crystal & system & method & remark & D_0 [eV] \\
\hline
gas-phase dissociation NbF5(NMe3) → NbF5 + NMe3 & - & PBE0-D3(BJ)//ωB97X-D3(BJ) & not checked against measurements & 1.20 \\
gas-phase dissociation LaCl2(NEt2) → LaCl(NEt2) + Cl & - & r2SCAN-D4//ωB97X-D3(BJ) & not checked against measurements & 5.28 \\
gas-phase dissociation Zr(GeH3)(NMe2)3 → Zr(NMe2)3 + GeH3 & - & ωB97M-V//ωB97X-D3(BJ) & not checked against measurements & 2.92 \\
cleavage of the TiCl₃(NH₃)–Cl bond in gas-phase TiCl₄(NH₃) & - & CCSD(T)//ωB97X-D3(BJ) & not checked against measurements; some of this molecule's thresholds have a large triples correction & 3.32 \\
gas-phase dissociation PH(NEt2)2 → PH(NEt2) + NEt2 & - & B2GP-PLYP-D3(BJ)//ωB97X-D3(BJ) & not checked against measurements & 2.76 \\
the gas-phase dissociation SbCl3(py) → SbCl3 + pyridine & py: pyridine & CCSD(T)//ωB97X-D3(BJ) & not checked against measurements & 0.52 \\
gas-phase dissociation Mg(NHMe)(NEtMe) → Mg(NHMe) + NEtMe & - & ωB97M-V//ωB97X-D3(BJ) & not checked against measurements & 3.00 \\
the gas-phase dissociation CrCp(CO)2(NO) → CrCp(CO)2 + NO & - & ωB97M-V//ωB97X-D3(BJ) & not checked against measurements; far from the other functionals; the double hybrid and the other functionals disagree & 2.10 \\
loss of the hfac ligand from gas-phase Mg(OH)(hfac) to give Mg(OH) & hfac: hexafluoroacetylacetonato & r2SCAN-D4//ωB97X-D3(BJ) & not checked against measurements & 5.27 \\
gas-phase dissociation Ti(OMe)4(AsH3) → Ti(OMe)4 + AsH3 & - & r2SCAN-D4//ωB97X-D3(BJ) & not checked against measurements & 0.11 \\
gas-phase dissociation ScH(tBu)2 → ScH(tBu) + tBu & - & ωB97M-V//ωB97X-D3(BJ) & not checked against measurements & 2.60 \\
gas-phase dissociation Cu(thd)2 → Cu(thd) + thd & thd: 2,2,6,6-tetramethyl-3,5-heptanedionato & ωB97M-V//ωB97X-D3(BJ) & not checked against measurements & 3.24 \\
bond scission in a free GaCl₂(NiPr₂) molecule to form GaCl₂ and NiPr₂ & - & B2GP-PLYP-D3(BJ)//ωB97X-D3(BJ) & not checked against measurements & 3.27 \\
gas-phase dissociation SiCl3(NEtMe) → SiCl3 + NEtMe & - & CCSD(T)//ωB97X-D3(BJ) & not checked against measurements & 4.25 \\
the gas-phase dissociation SbCl2(NEt2) → SbCl(NEt2) + Cl & - & r2SCAN-D4//ωB97X-D3(BJ) & not checked against measurements & 3.49 \\
the gas-phase dissociation CoCp(CO)(thf) → CoCp(thf) + CO & thf: tetrahydrofuran & PBE0-D3(BJ)//ωB97X-D3(BJ) & not checked against measurements; a ground state's spin is unsure & 1.49 \\
gas-phase dissociation Co(acac)(C2H4) → Co(C2H4) + acac & acac: acetylacetonato & B2GP-PLYP-D3(BJ)//ωB97X-D3(BJ) & not checked against measurements; spin-contaminated; a ground state's spin is unsure & 4.92 \\
the gas-phase dissociation GaMe2(SiCl3) → GaMe(SiCl3) + CH3 & - & CCSD(T)//ωB97X-D3(BJ) & not checked against measurements & 3.21 \\
gas-phase dissociation CoCp(chd) → CoCp + chd & chd: 1,3-cyclohexadiene & ωB97M-V//ωB97X-D3(BJ) & not checked against measurements & 2.20 \\
Mg(OH)(acac)(g) → Mg(OH)(g) + acac(g) & acac: acetylacetonato & CCSD(T)//ωB97X-D3(BJ) & not checked against measurements & 5.22 \\
gas-phase dissociation CrCp(CO)(NO) → CrCp(NO) + CO & - & r2SCAN-D4//ωB97X-D3(BJ) & not checked against measurements; a ground state's spin is unsure & 1.71 \\
gas-phase dissociation TaO(OH)(OtBu)2 → Ta(OH)(OtBu)2 + O & - & PBE0-D3(BJ)//ωB97X-D3(BJ) & not checked against measurements & 7.93 \\
gas-phase dissociation As(NH2)(OtBu)2 → As(OtBu)2 + NH2 & - & ωB97M-V//ωB97X-D3(BJ) & not checked against measurements & 3.10 \\
gas-phase dissociation VPhCl3 → VPhCl2 + Cl & - & PBE0-D3(BJ)//ωB97X-D3(BJ) & not checked against measurements & 3.36 \\